GaIn6P7 (No. 160), substitutional Ge on the In site (site 2 of 6), 5.56% Ge by DFT (PBEsol) -> lattice constant a 4.113 Å, c-axis lattice parameter 70.28 Å, doped-site bond distance d_avg, averaged over the 4 nearest neighbours 2.403 Å, relative variation of the volume per atom -0.501 %